Within r2SCAN+rVV10, the etch step *Ti + *OH + HF(g) + H2O(g) → *Ti-F + H2O(g) + H2O(g) (HF turning OH into H2O, with H2O as the proton's relay) on anatase TiO$_{2}$(001) hydroxylated to 4.7 terminal OH per nm² (1.28 nm² cell) (remark: not checked against measurements; other bonds change too) is found to have a reaction energy from the separated reactants to the separated products of -0.42 eV, an energy change from the separated reactants to the products as adsorbed, desorption not included of -1.53 eV and an energy change on desorption of both gaseous products of 1.11 eV. A Cl atom (bonded to Al, and to Cu of the surface; one of 2 alike) of intact adsorbed AlCl3 on bare Cu(111) (coverage 1.14 per nm²) was studied in r2SCAN+rVV10, where its d(Cl–Al) equals 2.20 angstrom, its Cl–Cu(surf) bond length equals 2.54 angstrom and its perpendicular height above the outermost heavy atom of the adsorbate-free substrate equals 2.6 angstrom. gaseous NF (name: nitrogen monofluoride) was studied in ωB97M-V without VV10//ωB97X-D3(BJ) (remark: not checked against measurements), where its orientationally averaged static electronic polarizability equals 1.63 Å^3. Within r²SCAN, the Ni adatom on the MnP-type NiSi(010) surface with mixed Ni/Si termination (ideal cut) (remark: this method missed its lab check on pure metals' adatoms; its lowest form is Si vacancy plus Si on Ni's site plus 2 × Ni adatom; this ideal face wouldn't be stable in equilibrium) is found to have a migration energy E$_{m}$ for motion along [100] of 0.87 eV, an E$_{saddle}$ (along [100], relative to the unreconstructed defect) of 0.74 eV, a diffusion barrier E$_{m}$ perpendicular to [100] of 1.20 eV and an E$_{TS}$ − E(unreconstructed defect) for migration across [100] of 1.07 eV. Within r2SCAN+rVV10, HfO$_{2}$:La (Pca2₁, 6.25% cation-site substitution, 1.56% of O sites vacant for charge balance) ((111) film at -3% biaxial strain, one quasi-random Hf30La2O63 cell) (remark: not checked against measurements) is found to have an a-axis length of 5.198 angstrom, a b-axis lattice constant of 5.001 angstrom and a c-axis lattice parameter of 5.065 angstrom. Within r²SCAN, an O atom (bonded to 1 Ga and 2 Zn; to 1 In, 1 Ga and 2 Zn without the defect; 2.28 Å from the defect) at interstitial H (charge -1; as a hydroxyl; nearest metals Ga at 2.5 Å, Zn at 2.5 Å, Ga at 2.9 Å, Zn at 2.9 Å and Zn at 3.2 Å) in a-InGaZnO$_{4}$ (low density, 4.75 g/cc) (remark: not checked against measurements; a learned potential made the glass; metals trap two of the electrons, and in HSE06 such forms are almost never as stable as charge +1; includes a lasting rearrangement of the glass; without the cell's charged background, about 0.2 eV higher per unit of positive charge; with the core hole its sign may differ) is found to have an initial-state contribution to the O 1s binding energy shift from the average over O atoms in the defect-free film of -0.01 eV and an O 1s binding energy shift without final-state effects, relative to the same atom in the absence of the defect of -0.34 eV. Within ωB97M-V/SMD//B3LYP-D4, the aqueous wet-etch step in which water, with help from NH$_{3}$, breaks the Si-O bond of the low-k OSG model Si(CH$_{3}$)(OH)$_{2}$-OSiH$_{3}$ (3 further explicit waters, etchant at 1 mol/L, associative path) (remark: this method missed its lab check) is found to have an activation free energy at 25 °C (largest rise from the reactants or any earlier minimum) of 69.8 kJ/mol, a log₁₀(k$_{TST}$/s⁻¹) per bond (25 °C, [etchant] = 1 M) of 0.6 and a log_10 of the second-order transition-state theory rate constant per bond in M⁻¹ s⁻¹ (25 °C, dilute limit) of 0.6. the gas-phase reaction Si(NHtBu)(NMe2)3 → Si(NH2)(NMe2)3 + Me2C=CH2 was studied in PBE0-D3(BJ) (remark: not checked against measurements), where its reaction enthalpy at 298 K equals 67.7 kJ/mol and its reaction entropy at a temperature of 298 K and a pressure of 1 bar equals 202 J/(mol K). A C atom (bonded to 3 H and N; one of 2 alike) of intact adsorbed SiMe3(NMe2) on bare Rh(111) slab (coverage 1.01 per nm²) was studied in r2SCAN+rVV10, where its distance from C to its nearest bonded H neighbour equals 1.09 angstrom, its longest C–H bond length equals 1.10 angstrom, its d(C–N) equals 1.48 angstrom and its perpendicular height above the outermost heavy atom of the adsorbate-free substrate equals 2.8 angstrom. Within B3LYP-D4/C-PCM, the reaction of HF with Ga(OH)$_{2}$(H$_{2}$O)–SbH$_{2}$ (model compound for GaSb) that cleaves the Ga–Sb linkage in aqueous solution (3 further explicit waters, etchant at 1 mol/L, a path on which the metal first binds the new group) (remark: this method missed its lab check; the metal has fewer neighbors than in many solids, so may react far more easily than its film; the metal may hold too few waters; ωB97M-V's barriers on metals are below measured ones) is found to have a rise in G at 25 °C evaluated between the same two points as the ωB97M-V barrier of 119.2 kJ/mol. A substitutional boron atom neighboring a substitutional platinum atom in silicon-I (charge 0, spin 1/2, about C3v symmetry, nucleus: Si with 1 B at 2.07 Å and 3 Si at 2.38 to 2.40 Å, 2.07 Å from the atom with the most spin, mean of 3 alike) was studied in r2SCAN on HSE06 geometries (remark: rough, as it's sensitive to the k-mesh; the isotropic part lacks core polarization), where its A$_{iso}$(²⁹Si) equals 12.1 MHz and its silicon-29 dipolar hyperfine coupling constant (A∥ − A$_{iso}$)/2 equals 0.59 MHz. The band of the bend of OH bonded to two Al (the 2nd highest in wavenumber of 3 such; 2 modes per cell) at the reacting site before the step O-H* + SiCl4 → O-SiCl3* + HCl on hydroxylated α-Al$_{2}$O$_{3}$(0001) surface with 15.3 bridging OH groups per nm² (1.4 nm² cell) was studied in rev-vdW-DF2 (remark: not checked against measurements; less sure, as it couples to atoms that were held), where its out-of-plane IR intensity per cell equals 4.7 km/mol. Within scalar-relativistic r2SCAN, a neutral Ni atom interacting with a neutral Y atom in vacuum (lowest electronic state found, spin-unrestricted) is found to have a twice the total spin projection (2S_z) at 1.2 Å of 1, a twice the total spin projection (2S_z) at 1.3 Å of 1, a twice the total spin projection (2S_z) at 1.5 Å of 1, a twice the total spin projection (2S_z) at 1.6 Å of 1, a twice the total spin projection (2S_z) at 1.8 Å of 1 and a twice the total spin projection (2S_z) at 2 Å of 1. a regular As-As bond with added 2 H near the interface of Al2O3 on As-terminated In0.5Ga0.5As(001) (1.2 Å into the In0.5Ga0.5As from interface 1, the upper As-terminated (001) face of In0.5Ga0.5As against Al2O3) was studied in HSE (remark: one site in one model; includes a wider rearrangement of the stack; not checked against measurements), where its binding energy (positive if bound) relative to 2 separate atoms of interstitial H 9.1 Å into the In0.5Ga0.5As (Fermi level at the VBM of In0.5Ga0.5As) equals 1.72 eV and its binding energy (positive if bound) relative to 2 separate atoms of interstitial H 9.1 Å into the In0.5Ga0.5As (Fermi level at mid-gap of In0.5Ga0.5As) equals 1.72 eV. W(NtBu)2(NMe2)2 adsorbed on Ru(0001), with a quarter layer of O in hcp hollows (2×2) (coverage 0.57 per nm², intact) was studied in vdW-DF2, where its shortest W(adsorbate)-O(surface) bond length equals 2.30 angstrom. Within r2SCAN+rVV10, the reaction SiH3Cl(g) → SiH3* + Cl* (dissociative adsorption; SiH3 goes to the Ge atom and Cl to the Si atom) at the two atoms of one dimer (bare Si and bare Ge) on otherwise H-covered Si(001)-2×1 (2.36 nm² cell) is found to have a TS distance between the Si and Ge atoms that become bonded of 2.95 angstrom, a TS distance between the Cl and Si atoms that become bonded of 2.31 angstrom, a d(Si–Cl) at the TS (bond cleaved) of 2.26 angstrom and a lower bound on the imaginary frequency of the transition state of 144 cm-1. An O atom (bonded to 2 Ga and 1 Zn; 2.84 Å from the defect) at an O vacancy (charge +2; the missing O was bonded to 2 Ga and 1 Zn; nearest metals Zn at 2.7 Å, Ga at 2.7 Å, Ga at 3.1 Å, Zn at 3.7 Å and Ga at 3.8 Å) in amorphous Ga-Zn mixed oxide with a molar Ga-to-Zn ratio of 1:1 was studied in LAK on r2SCAN geometries (remark: such values missed their lab check; a learned potential made the glass), where its ¹⁷O quadrupole coupling C_Q (eQV_zz/h) equals 4.71 MHz. A Ga atom (bonded to 4 O; 3.71 Å from the defect) (the higher in coupling of 2 such) at interstitial H (charge -1; as H on metal; nearest metals In at 1.9 Å, In at 1.9 Å, Zn at 3.0 Å, Ga at 3.3 Å and In at 3.4 Å) in amorphous oxide with a metal composition of In:Ga:Zn = 2:2:1 was studied in LAK on r2SCAN geometries (remark: such values missed their lab check; a learned potential made the glass; usually not the lowest form at this charge), where its ⁷¹Ga quadrupole coupling C_Q (eQV_zz/h) equals -10.5 MHz. Within r2SCAN+rVV10, trimethyl(pyrrolidino)silane adsorbed on amorphous SiO2 with 4.1 F per nm² (coverage 0.69 per nm², intact) (remark: one small patch, and a learned potential made the glass; the surface is metastable, as it has a lower form) is found to have a minimum nonbonded H(ads)···Si(surf) distance of 2.90 angstrom and a maximum change in Si–N bond length upon adsorption of 0.011 angstrom. Within rev-vdW-DF2, Cp adsorbed on Si-terminated C49-TiSi2(021) (axes a < c < b) (remark: this method missed its lab check) is found to have a formation energy with CH$_{4}$(g) and H$_{2}$(g) as reference states of 5.28 eV. WSSe on MoSe$_{2}$ (bilayer, AbA CbC, Se-W-S bottom to top) (sites lettered from the bottom, anions in capitals, strained to a common lattice) was studied in optB86b-vdW (remark: not checked against measurements), where its calculated bandgap equals 1.23 eV. Within optB88-vdW//r2SCAN+rVV10, bis(ethylbenzene)molybdenum adsorbed on a full inhibitor layer of acetylacetone (enol) (bound by Hacac → C5H7O2* + ½ H2; 3.3 per nm²), less one molecule per cell, on Mo(110) (clean surface) (1.54 nm² cell) (remark: not checked against measurements) is found to have an adsorption energy of the intact molecule, negative when bound of -1.11 eV. Within RPBE, C diffusion along the coincidence interface of Rh(111) with O-terminated α-quartz SiO2(0001) (matched at 13:4 surface cells, rotated by 13.9°, SiO2 strained by -1.5% and -1.5%) (remark: the same calculation in r2SCAN missed its lab check; an idealized interface) is found to have an interstitial C migration energy along [-101] of 1.39 eV and an interstitial C migration energy along [1-21] of 1.39 eV. A missing nitrogen atom in sinoite (disilicon dinitride oxide) (in its lowest form at each charge) was studied in r²SCAN (remark: the same atoms are lower as another defect; the supercell may bias an open shell's anisotropy; not checked against measurements), where its algebraically smallest eigenvalue of P$_{ij}$, the elastic dipole tensor, in the 0 charge state (positive if the crystal expands) equals -14.2 eV, its intermediate eigenvalue of the elastic dipole tensor in charge state 0 (positive for lattice expansion) equals -0.2 eV and its maximum eigenvalue of the elastic dipole tensor P$_{ij}$ for q = 0 (positive = expansive) equals 3.6 eV.